Calculated properties

one-shot HSE06 on r2SCAN+rVV10 orbitals and geometries gives a freestanding ZrO2 membrane with (001) faces and 6 cation layers, derived from the polar oIII polymorph (Pca2_1) (polar axis: c, cell: 1×2 (53 Å²), adsorbates per cell: 2 OH⁻ on the positive face and 2 H⁺ on the negative, doping per cell: 1 Sn_Zr, dopant position: outermost cation layer of the positive face) (remark: not checked against measurements) a solution energy (taking up rutile SnO2 and giving off monoclinic ZrO2) of -0.024 eV per Sn.